Computed values

Formula & Space group & Functional & ΔE$_{mix}$ vs. Cm Li$_2$CdGeSe$_3$Te and Cm Ag$_2$CdGeSe$_3$Te [meV/atom] \\
\hline
AgCdGeLiSe$_3$Te & P1 & r2SCAN meta-GGA & -1.866 \\
LiAg3Cd2Ge2Se6Te2 & P1 & HSE06 hybrid DFT & -0.122 \\